Compound	Case	Theory	Ru-C distance in the transition state (breaking bond) [Å]	Magnitude of the transition state's imaginary frequency (rigid slab) [cm-1]	Net Bader charge on the adsorbate in the transition state [e]	Zero-point correction to the forward barrier [eV]
reaction Ru(cyclo[CCHCHCHCHCH])(chd)* → Ru(chd)* + cyclo[CCHCHCHCHCH]* on Ru(0001) precovered with 7.5 CO per nm²	1.59 nm² cell, chd: 1,3-cyclohexadiene	rev-vdW-DF2	2.92	60	0.26	-0.01
dissociation of adsorbed RuCl2(CO)2 into adsorbed RuCl2(CO) and CO on the Al-terminated RuAl(100) surface	-	rev-vdW-DF2	3.13	102	-3.11	-0.05